PBE+D3(BJ) run on In4P3As (Amm2) finished: lowest optical phonon at the zone centre (negative if imaginary) = 45.22 cm⁻¹
MACE-MPA-0+D3(BJ) (machine-learned potential) run on Al2TeO6 (P-421m) finished: lowest optical phonon at the zone centre (negative if imaginary) = 120.0 cm⁻¹
DFT (PBE) run on wurtzite InAs (P63mc) finished: lowest optical phonon at the zone centre (negative if imaginary) = 39.56 cm⁻¹
DFT (PBEsol) run on ordered Cd0.5Zn0.5O (P3m1), -2.25% biaxial strain in the (0001) plane finished: lowest optical phonon at the zone centre (negative if imaginary) = 56.59 cm⁻¹
SevenNet-l3i5 (machine-learned potential) run on Hf3Ti5N8 (P4mm) finished: lowest optical phonon at the zone centre (negative if imaginary) = 106.9 cm⁻¹
rVV10 run on Al4TeSeS2 (P3m1), at 3 GPa finished: lowest optical phonon at the zone centre (negative if imaginary) = 34.23 cm⁻¹
DFT (PBEsol) run on PdSe (P63/mmc) finished: lowest optical phonon at the zone centre (negative if imaginary) = 86.59 cm⁻¹
GFN1-xTB (tight binding) run on TiN, +3.6% biaxial strain in the (001) plane, other dimensions held finished: lowest optical phonon at the zone centre (negative if imaginary) = 202.7 cm⁻¹
DFT (PBE) run on ordered HgSe0.5Te0.5 (P-4m2) finished: lowest optical phonon at the zone centre (negative if imaginary) = 14.85 cm⁻¹
DFT (PBE) run on CdHgSSe (P3m1), +0.75% uniaxial strain along [11-20] finished: lowest optical phonon at the zone centre (negative if imaginary) = 27.99 cm⁻¹
SevenNet-0 (machine-learned potential) run on PtSSe, sheet, +1.6% biaxial strain in its plane finished: lowest optical phonon at the zone centre (negative if imaginary) = 121.8 cm⁻¹
DFT (PBE) run on CuSb2Au (Cmmm) finished: lowest optical phonon at the zone centre (negative if imaginary) = -38.72 cm⁻¹
DFT (PBE) run on CdZrNSb (P3m1) finished: lowest optical phonon at the zone centre (negative if imaginary) = 59.67 cm⁻¹
GFN1-xTB (tight binding) run on NbW2MoSe8 (P-6m2) (remark: doubtful: it relaxed to a cell whose proportions differ from the given one's by over 8%) finished: lowest optical phonon at the zone centre (negative if imaginary) = 11.76 cm⁻¹
DFT (PBE) run on HfSnO4 (Cmmm), +1% uniaxial strain along [100] finished: lowest optical phonon at the zone centre (negative if imaginary) = 115.9 cm⁻¹, mean electronic relative permittivity = 4.538
DFT (PBEsol) run on InAlN2 (P3m1), -1% biaxial strain in the (11-20) plane finished: lowest optical phonon at the zone centre (negative if imaginary) = 140.4 cm⁻¹
DFT (PBEsol) run on hexagonal-diamond Ge (P63/mmc), at 3 GPa finished: lowest optical phonon at the zone centre (negative if imaginary) = 44.85 cm⁻¹
vdW-DF-C09 run on TiO2-II (Pbcn), +1% uniaxial strain along [001], other dimensions held finished: lowest optical phonon at the zone centre (negative if imaginary) = 148.0 cm⁻¹
PET-OMAD-S (machine-learned potential) run on ZrTiGe2 (P-6m2) finished: lowest optical phonon at the zone centre (negative if imaginary) = 194.5 cm⁻¹
SevenNet-l3i5 (machine-learned potential) run on BaCaSn2O6 (Amm2) finished: lowest optical phonon at the zone centre (negative if imaginary) = -93.56 cm⁻¹
DFT (PBEsol) run on NbS2, two-dimensional crystal finished: lowest optical phonon at the zone centre (negative if imaginary) = 226.9 cm⁻¹
PET-OMat-S (machine-learned potential) run on wurtzite BP, +1% biaxial strain in the (0001) plane, other dimensions held finished: lowest optical phonon at the zone centre (negative if imaginary) = 219.6 cm⁻¹
MEAM (force field) run on CoCu3 (Cmmm) finished: lowest optical phonon at the zone centre (negative if imaginary) = 111.2 cm⁻¹
DFT (PBEsol) run on HfZrS2Se2 (C2) finished: lowest optical phonon at the zone centre (negative if imaginary) = 42.49 cm⁻¹, mean electronic relative permittivity = 6.051, long-wavelength refractive index (mean over directions) = 2.460